DFT results

We ran transition-state theory on ωB97M-V//r2SCAN+rVV10 on the reaction N-H* + Hf(NMe2)4 → N-Hf(NMe2)3* + HNMe2 (Hf(NMe2)4 = tetrakis(dimethylamido)hafnium) at a full inhibitor layer of CF3COOH (bound by CF3COOH + NH2* → C2O2F3* + NH3; 3.4 per nm²), less one molecule per cell, on amorphous Si3N4, surface groups: 4.3 NH2/nm² + 4.3 NH/nm² (1.16 nm² supercell, gas pressure 10 Pa) (remark: not checked against measurements; its edge-sharing tetrahedra may be unusually reactive; one patch of a glass that a learned potential made; the slab has a lower form; with estimated vibrations) and found that its log10 of the site-normalized net reaction rate in s⁻¹ at 150 °C, with competing channels neglected is -4.5, its log10 of the site-normalized net reaction rate in s⁻¹ at 250 °C, with competing channels neglected is -4.8 and its log10 of the site-normalized net reaction rate in s⁻¹ at 350 °C, with competing channels neglected is -4.9.